Compound & Symmetry & Functional & Result \\
\hline
monoclinic SbAsSe3 & P2_1/m, monoclinic & r2SCAN+rVV10 shifted to the HSE06 gap & RI (long-wavelength limit) 4.26; electronic part of the relative permittivity (εel) 18.1; index of refraction at 589 nm 4.42; long-wavelength refractive-index anisotropy 0.866; birefringence (λ = 589 nm) 1.273; threshold energy for direct absorption of 1 per micrometer 0.79 eV \\
orthorhombic HgBaCsF6 & Imma, orthorhombic & r2SCAN shifted to the HSE06 gap & RI (long-wavelength limit) 1.64; electronic part of the relative permittivity (εel) 2.69; index of refraction at 589 nm 1.88; long-wavelength refractive-index anisotropy 0.258; birefringence (λ = 589 nm) 0.626; threshold energy for direct absorption of 1 per micrometer 2.28 eV \\
trigonal Mn2PbO6 & P-31m, trigonal & r2SCAN+U shifted to the HSE06 gap & RI (long-wavelength limit) 2.63; electronic part of the relative permittivity (εel) 6.90; index of refraction at 589 nm 2.89; long-wavelength refractive-index anisotropy 0.123; birefringence (λ = 589 nm) 0.146; threshold energy for direct absorption of 1 per micrometer 2.40 eV \\
Na4TlBr5 & Immm & r2SCAN+rVV10 shifted to the HSE06 gap & RI (long-wavelength limit) 1.83; electronic part of the relative permittivity (εel) 3.36; index of refraction at 589 nm 1.89; long-wavelength refractive-index anisotropy 0.068; birefringence (λ = 589 nm) 0.088; Abbe number (νd) 21 \\
monoclinic RhSr4Br5 & C2/m, monoclinic & r2SCAN+rVV10 shifted to the HSE06 gap & RI (long-wavelength limit) 2.35; electronic part of the relative permittivity (εel) 5.52; index of refraction at 589 nm 2.49; long-wavelength refractive-index anisotropy 0.334; birefringence (λ = 589 nm) 1.204; threshold energy for direct absorption of 1 per micrometer 1.36 eV \\
C15H11N3O6 & P-1 & r2SCAN+rVV10 shifted to the HSE06 gap & RI (long-wavelength limit) 1.78; electronic part of the relative permittivity (εel) 3.17; index of refraction at 589 nm 1.83; long-wavelength refractive-index anisotropy 0.353; birefringence (λ = 589 nm) 0.398; Abbe number (νd) 20 \\
Cs2Rb2V2O7 & C2/m & r2SCAN shifted to the HSE06 gap & RI (long-wavelength limit) 1.77; electronic part of the relative permittivity (εel) 3.14; index of refraction at 589 nm 1.81; long-wavelength refractive-index anisotropy 0.091; birefringence (λ = 589 nm) 0.097; Abbe number (νd) 32 \\
Ba(BF4)(PF6) & P-62m & r2SCAN shifted to the HSE06 gap & RI (long-wavelength limit) 1.36; electronic part of the relative permittivity (εel) 1.85; index of refraction at 589 nm 1.36; long-wavelength refractive-index anisotropy 0.000; birefringence (λ = 589 nm) 0.000; Abbe number (νd) 130 \\
triclinic Rb3GePSe7 & P-1, triclinic & r2SCAN+rVV10 shifted to the HSE06 gap & RI (long-wavelength limit) 2.25; electronic part of the relative permittivity (εel) 5.08; index of refraction at 589 nm 2.44; long-wavelength refractive-index anisotropy 0.233; birefringence (λ = 589 nm) 0.321; threshold energy for direct absorption of 1 per micrometer 2.61 eV \\
LiTlNbF6 & P-31c & r2SCAN shifted to the HSE06 gap & RI (long-wavelength limit) 1.56; electronic part of the relative permittivity (εel) 2.44; index of refraction at 589 nm 1.58; long-wavelength refractive-index anisotropy 0.006; birefringence (λ = 589 nm) 0.008; threshold energy for direct absorption of 1 per micrometer 6.24 eV \\
rhombohedral AcCsS2 & R-3m, rhombohedral & r2SCAN+rVV10 shifted to the HSE06 gap & RI (long-wavelength limit) 2.07; electronic part of the relative permittivity (εel) 4.27; index of refraction at 589 nm 2.15; long-wavelength refractive-index anisotropy 0.064; birefringence (λ = 589 nm) 0.078; Abbe number (νd) 18 \\
Tl2PbZnF6 & R-3 & r2SCAN shifted to the HSE06 gap & RI (long-wavelength limit) 1.83; electronic part of the relative permittivity (εel) 3.36; index of refraction at 589 nm 1.87; long-wavelength refractive-index anisotropy 0.018; birefringence (λ = 589 nm) 0.023; Abbe number (νd) 30 \\
orthorhombic PrK2I5 & Pnma, orthorhombic & r2SCAN+rVV10 shifted to the HSE06 gap & RI (long-wavelength limit) 2.02; electronic part of the relative permittivity (εel) 4.08; index of refraction at 589 nm 2.10; long-wavelength refractive-index anisotropy 0.028; birefringence (λ = 589 nm) 0.034; Abbe number (νd) 18 \\
CsMgVBr6 & C2 & r2SCAN+U+rVV10 shifted to the HSE06 gap & RI (long-wavelength limit) 1.78; electronic part of the relative permittivity (εel) 3.15; index of refraction at 589 nm 1.83; long-wavelength refractive-index anisotropy 0.022; birefringence (λ = 589 nm) 0.039; threshold energy for direct absorption of 1 per micrometer 2.73 eV \\
Tl2Sn2S3 & C2/c & r2SCAN+rVV10 shifted to the HSE06 gap & RI (long-wavelength limit) 3.22; electronic part of the relative permittivity (εel) 10.4; index of refraction at 589 nm 4.11; long-wavelength refractive-index anisotropy 0.238; birefringence (λ = 589 nm) 0.595; threshold energy for direct absorption of 1 per micrometer 1.40 eV \\
Cs2U3S8 & C2/m & r2SCAN+rVV10 shifted to the HSE06 gap & RI (long-wavelength limit) 3.00; electronic part of the relative permittivity (εel) 9.03; index of refraction at 589 nm 2.66; long-wavelength refractive-index anisotropy 1.942; birefringence (λ = 589 nm) 0.525; threshold energy for direct absorption of 1 per micrometer 0.52 eV \\